formula	symmetry	case	method	remark	result
rhombohedral ordered Ta0.5Nb0.5C	R-3m	+2% [11-20] uniaxial strain	PET-OMat-S (machine-learned potential)	-	energy relative to the unstrained cell 5.322 meV/atom; uniaxial stress, positive in tension 7.519 GPa
tetragonal K3O8Ta	I-42m	(001) in-plane biaxial strain of -0.8%	DFT-PBEsol	-	energy relative to the unstrained cell 0.824 meV/atom; mean in-plane stress, positive in tension -0.854 GPa
tetragonal NNbO	I4_1md	(001) in-plane biaxial strain of +3%	DFT-PBE	-	energy relative to the unstrained cell 24.84 meV/atom; mean in-plane stress, positive in tension 9.858 GPa
GaSb	-	(001) in-plane biaxial strain of +2%	PET-MAD-S 1.6+D3(BJ) (machine-learned potential)	-	energy relative to the unstrained cell 5.388 meV/atom; mean in-plane stress, positive in tension 1.494 GPa
orthorhombic ordered Hf0.5Zr0.25Ti0.25O2	C222	+3.6% biaxial strain in (001), no Poisson relaxation	r2SCAN+D3(BJ)	-	energy relative to the unstrained cell 40.92 meV/atom; mean in-plane stress, positive in tension 12.77 GPa
ε-CoSi	-	(001) in-plane biaxial strain of +0.5%	PET-OMAD-S (machine-learned potential)	-	energy relative to the unstrained cell 0.660 meV/atom; mean in-plane stress, positive in tension 2.011 GPa
chalcopyrite MgN2Si	-	-0.8% [001] uniaxial strain	vdW-DF-cx	doubtful: it includes the strain energy of another functional's geometry	energy relative to the unstrained cell -0.397 meV/atom
rhombohedral Cs2FH	R-3m	+1.2% [0001] uniaxial strain	DFT-PBE	-	energy relative to the unstrained cell 0.205 meV/atom; uniaxial stress, positive in tension 0.220 GPa
rock-salt ZrN	Fm-3m	-2.4% uniaxial strain along [001], other dimensions held	SevenNet-l3i5 (machine-learned potential)	-	energy relative to the unstrained cell 11.38 meV/atom; uniaxial stress, positive in tension -12.99 GPa
VSnS4	P3m1	-1.5% biaxial strain in the (0001) plane	MACE-MPA-0+D3(BJ) (machine-learned potential)	-	energy relative to the unstrained cell 4.561 meV/atom; mean in-plane stress, positive in tension -2.581 GPa
tetragonal ordered Hg0.8Mg0.2Se0.2Te0.8	I-4	+0.75% [110] uniaxial strain	DFT (LDA)	-	energy relative to the unstrained cell 0.164 meV/atom; uniaxial stress, positive in tension 0.221 GPa
orthorhombic Hf5N6Ta	Amm2	(001) in-plane biaxial strain of -0.8%	SevenNet-0 (machine-learned potential)	-	energy relative to the unstrained cell 2.125 meV/atom; mean in-plane stress, positive in tension -3.685 GPa
corundum-type Ga2O3	-	-2% [0001] uniaxial strain	GFN1-xTB (tight binding)	-	energy relative to the unstrained cell 2.438 meV/atom; uniaxial stress, positive in tension -3.737 GPa
Ag2GeO2	C2/c	+3% uniaxial strain along [001]	MACE-MPA-0 (machine-learned potential)	-	energy relative to the unstrained cell 3.968 meV/atom; uniaxial stress, positive in tension 2.414 GPa
trigonal S2SeZn3	P3m1	(0001) in-plane biaxial strain of -3%	PBE+D3(BJ)	-	energy relative to the unstrained cell 15.69 meV/atom; mean in-plane stress, positive in tension -4.209 GPa
monoclinic C4NbTa2Ti	P2/m	-1.6% [010] uniaxial strain	MACE-MPA-0 (machine-learned potential)	-	energy relative to the unstrained cell 4.448 meV/atom; uniaxial stress, positive in tension -8.158 GPa